First-principles data

At the HSE06 level, Ag(C4H6N2S)(NO3) (P-1) shows a calculated lowest direct bandgap of 4.19 eV and a calculated E$_g$^SOC of 4.14 eV. At the HSE06 level, Ba$_7$BeGe$_8$O$_{24}$ (P1) shows a calculated lowest direct bandgap of 5.29 eV, a calculated E$_g$^SOC of 5.28 eV, a mass per unit volume of 4.66 g/cm3 and an energy relative to the most stable decomposition products of 58 meV atom⁻¹. According to r2SCAN+rVV10, Bi$_2$Te$_3$ (bismuth(III) telluride) (C2/m) has a calculated lowest direct bandgap of 0.49 eV. When Bi2Te3 (R-3m) is measured, the smallest direct gap is 0.18 eV. At the HSE06 level, CuScSnS$_3$ (Cmc2$_1$) shows a calculated lowest direct bandgap of 2.14 eV and a calculated E$_g$^SOC of 1.90 eV. At the HSE06 level, Rb$_2$ThSi$_3$O$_9$ (P6$_3$/m) shows a calculated lowest direct bandgap of 6.34 eV. At the HSE06 level, AuTa3O8 (P21/c) shows a calculated lowest direct bandgap of 2.76 eV and a calculated E$_g$^SOC of 2.54 eV. According to r2SCAN+U, TaMo$_2$O$_8$ (Cm) has a calculated lowest direct bandgap of 1.81 eV and a calculated E$_g$^SOC of 1.65 eV. At the HSE06 level, Sr$_3$(BO$_3$)P (P6$_3$/mmc) shows a calculated lowest direct bandgap of 3.18 eV and a calculated E$_g$^SOC of 2.92 eV.